First-principles data

Calculations on O bound to a monovacancy in Cu [Fm-3m] (oxygen with 4 Cu in its first coordination shell) with DFT-r2SCAN yield a minimum O-Cu distance of 2.01 Å and an O–vacancy distance (vacancy on the nearest ideal Cu site) of 0.99 Å.